First-principles data

PBEsol on HSE06 geometries run on cubic Y₂O₃, Ge–vacancy complex (Ge_Y–V_O), charge 0, spin 1/2, on the Y site with 6 O at a mean 2.28 Å, about C1 symmetry (remark: this charge is never the stable one) finished: net spin on all the Ge atoms = 0.35 electrons, net spin on all the O atoms = 0.30 electrons, net spin on all the Y atoms = 0.35 electrons